DFT results

Q: What does HSE06 give for Au on Si's site next to P on Si's site in diamond cubic Si (Fd-3m) (remark: shallow levels aren't counted)?
A: The q_max (most positive stable charge) is 1 e and the lowest stable charge state q_min is -1 e.

Q: What does HSE06 give for a hydrogen interstitial neighboring a phosphorus dopant on a silicon site in sinoite (Si2N2O) (remark: P_Si–H_i(+2) is lower with its parts further apart; shallow levels aren't counted)?
A: The q_max (most positive stable charge) is 2 e.